DFT results

According to GGA-PBEsol, the Cu_Al[0] defect in TiCuAl (P-6m2, #187) (36 atoms per supercell, pure elements as reference) has a defect formation energy of 1.0 eV.
At the GGA-PBEsol level, the V_As[0] defect in Nb4AlC2As (P-6m2, #187) (32 atoms per supercell, pure elements as reference) shows a defect formation energy of 2.3 eV.
According to PET-OMat-S (machine-learned potential), the V_K[0] defect (16-fold site) in K7TaAs4 (Pmn21, #31) (24 atoms per supercell, pure elements as reference) has a defect formation energy of 0.7 eV.
At the r2SCAN+SOC level, a neutral Ca vacancy (site 2 of 2) in Ca3As2P (P-62m) (36-atom cell, from the pure elements) (remark: doubtful: it includes the strain energy of another functional's geometry) shows a defect formation energy of 4.3 eV.